With DFT-r2SCAN, we obtain for the H-P pair (interstitial H and P on Mo's site) in Mo in Im-3m (108-site supercell, 3.63 Å apart, sharing 1 host neighbour, H beside 4 Mo) (remark: not checked against measurements) a pair binding energy (positive when binding is favorable) of 0.020 eV.
With RPBE-D3(0) on r2SCAN+rVV10 geometries, we obtain for a single H atom on free-standing single-layer 1H-WSe<sub>2</sub> with a monovacancy in the upper Se plane (remark: barely checked against measurements) an energy required to remove the atom from its most stable site to the free-atom state of 2.46 eV and an adsorption energy referenced to ½ H<sub>2</sub>, at the deepest site of -0.18 eV.